Computed values

Within r2SCAN with spin-orbit coupling, Li2Hg2GeSe5 [C2, no. 5] is found to have a band gap with spin-orbit coupling in r2SCAN of 1.21 eV.
CsAuTe [Pmma, no. 51] was studied in r2SCAN with spin-orbit coupling, where its band gap with spin-orbit coupling in r2SCAN equals 1.31 eV.
Within r2SCAN with spin-orbit coupling, AgHg3Te3I [Cm, no. 8] is found to have a band gap with spin-orbit coupling in r2SCAN of 0.00 eV.
NbOBr2 (niobium oxide dibromide) [P-1, no. 2] was studied in r2SCAN with spin-orbit coupling, where its band gap with spin-orbit coupling in r2SCAN equals 1.04 eV.
Within r2SCAN with spin-orbit coupling, AuSiAs [Cc, no. 9] is found to have a band gap with spin-orbit coupling in r2SCAN of 0.52 eV.
TlGeI2Cl [Cmc21, no. 36] was studied in r2SCAN with spin-orbit coupling, where its band gap with spin-orbit coupling in r2SCAN equals 2.02 eV.